Simulation summary

| compound | case | functional | net unpaired spin inside the atomic Voronoi polyhedron [electrons] |
|---|---|---|---|
| monoclinic HfO2 | lanthanum–lithium defect pair (La_{Hf}–Li_{i}), charge +2, spin 1, about C1 symmetry, nucleus: Hf with 7 O at 2.04 to 2.20 Å and 1 Li at 2.51 Å, 2.08 Å from the atom with the most spin | r2SCAN on HSE06 geometries | -0.017 |